DFT results

Compound & Case & Theory & Remark & E$_{removal}$ (neutral F to infinite separation, unrelaxed) [eV] \\
\hline
amorphous HfO2 with 6.7 OH per nm², then modified (added HF: 0.8 per nm²) & recoil ejection of F from the surface, F bonded to 1 surface Hf atom and 0.48 Å lower than the highest atom, initial velocity along the outward normal, 1.19 nm² supercell, T = 0 K & HSE06 on r²SCAN geometries & not checked against measurements; a learned potential made the glass & 7.16 \\